Formula	Symmetry	Case	Theory	Remark	Isotropic hyperfine parameter a for ²⁷Al [MHz]	²⁷Al dipolar hyperfine coupling b (A∥ = a_iso + 2b) [MHz]
sapphire (Al2O3)	-	carbon–carbon complex (C_O–C_O), charge 0, spin 1, about C1 symmetry, nucleus: Al with 5 O at 1.87 to 2.02 Å and 1 C at 1.97 Å, 2.78 Å from the atom with the most spin	r2SCAN on HSE06 geometries	the isotropic part lacks core polarization	90.6	5.61
wurtzite AlN	P63mc	Cr on Al's site, charge 0, spin 3/2, about Cs symmetry, nucleus: Al with 4 N at 1.89 to 1.90 Å, 3.11 Å from the atom with the most spin, mean of 2 alike	PBEsol on HSE06 geometries	the isotropic part lacks core polarization	7.58	0.76